First-principles data

A surface O atom (bonded to 3 Al, and to Mg of the adsorbate; 0.1 Å below the adsorbate-free surface's top heavy atom; one of 3 alike) beside intact adsorbed MgCp2 on bare alpha-Al2O3 (0001) (coverage = 0.73/nm2) was studied in PBEsol ΔSCF on r²SCAN+rVV10 geometries (remark: its lab check passed, but had no case like this; partly dissociated, with a bond stretched by over 18%), where its E_B(O 1s) (adsorbate-free surface E_vac = 0, calibrated to one experimental line) equals 535.70 eV and its binding energy offset of the oxygen 1s photoemission peak from the substrate's own peak equals 0.23 eV.